1. ZrO₂(001) (monoclinic, hydroxylated, bridging OH at 7.5 nm⁻²), surface O atom (bonded to 2 Zr, and to Al of the adsorbate; 0.2 Å below the adsorbate-free surface's top heavy atom) beside the adsorbed product of the step O-H* + AlCl3 → O-AlCl2* + HCl, adsorbate coverage of 0.93 per nm²: r2SCAN ΔSCF on r2SCAN+rVV10 geometries (remark: its lab check passed, but had no case like this; the product may have lower forms) core-level O 1s binding energy (from the vacuum level of the adsorbate-free surface, calibrated to one measured line) 535.52 eV, core-level O 1s binding-energy shift (relative to the substrate's own line) 0.49 eV, initial-state part of the O 1s shift (relative to the substrate's own line) 0.03 eV, final-state (screening) part of the O 1s shift (relative to the substrate's own line) 0.46 eV